DFT results

At the r2SCAN meta-GGA level, an O atom (bonded to 3 In and 1 Ga; 3.49 Å from the defect) at interstitial H (charge +1; as a hydroxyl; nearest metals Zn at 2.2 Å, In at 2.6 Å, In at 2.7 Å, In at 2.8 Å and In at 2.9 Å) in amorphous In-Ga-Zn oxide (In:Ga:Zn = 10:1:1) (remark: not checked against measurements; a learned potential made the glass; without the cell's charged background, about 0.2 eV higher per unit of positive charge; with the core hole its sign may differ) shows an initial-state O 1s binding energy relative to the average for oxygen in the defect-free film of 0.80 eV and an O 1s binding energy shift without final-state effects, relative to the same atom in the absence of the defect of 0.12 eV.
At the r2SCAN meta-GGA level, an O atom (bonded to 4 In; 2.64 Å from the defect) at interstitial H (charge -1; as a hydroxyl; nearest metals In at 2.5 Å, In at 2.5 Å, In at 2.6 Å, In at 2.8 Å and In at 2.8 Å) in a-In2O3 (remark: not checked against measurements; a learned potential made the glass; it may ionize in a larger cell; metals trap two of the electrons, and in HSE06 such forms are almost never as stable as charge +1; includes a lasting rearrangement of the glass; without the cell's charged background, about 0.2 eV higher per unit of positive charge; with the core hole its sign may differ) shows an initial-state O 1s binding energy relative to the average for oxygen in the defect-free film of 0.49 eV and an O 1s binding energy shift without final-state effects, relative to the same atom in the absence of the defect of -0.11 eV.
At the r2SCAN meta-GGA level, an O atom (bonded to 1 In and 2 Ga; 3.57 Å from the defect) at interstitial H (charge -1; as a hydroxyl; nearest metals Ga at 2.5 Å, Zn at 2.6 Å, Ga at 2.6 Å, In at 2.8 Å and Ga at 3.0 Å) in amorphous InGaZnO4 (cooled at 270 K/ps) (remark: not checked against measurements; a learned potential made the glass; metals trap two of the electrons, and in HSE06 such forms are almost never as stable as charge +1; includes a lasting rearrangement of the glass; without the cell's charged background, about 0.2 eV higher per unit of positive charge; with the core hole its sign may differ) shows an initial-state O 1s binding energy relative to the average for oxygen in the defect-free film of 0.54 eV and an O 1s binding energy shift without final-state effects, relative to the same atom in the absence of the defect of 0.17 eV.
At the r2SCAN meta-GGA level, an O atom (bonded to 1 In and 3 Zn; 3.25 Å from the defect) at an O vacancy (charge +2; the missing O was bonded to 3 In and 2 Zn; nearest metals In at 2.5 Å, In at 2.5 Å, Zn at 2.5 Å, In at 2.6 Å and Zn at 2.7 Å) in amorphous indium zinc oxide with an atomic In:Zn ratio of 1:5 (remark: not checked against measurements; a learned potential made the glass; without the cell's charged background, about 0.2 eV higher per unit of positive charge; with the core hole its sign may differ) shows an initial-state O 1s binding energy relative to the average for oxygen in the defect-free film of -0.12 eV and an O 1s binding energy shift without final-state effects, relative to the same atom in the absence of the defect of 0.11 eV.